{"formula": "Fe7Co", "sg": "Pmmm", "case": "neutral Co vacancy, 32-atom cell, Co-rich", "xc": "vdW-DF2", "remark": "doubtful: it includes the strain energy of another functional's geometry", "ΔEf [eV]": 1.59}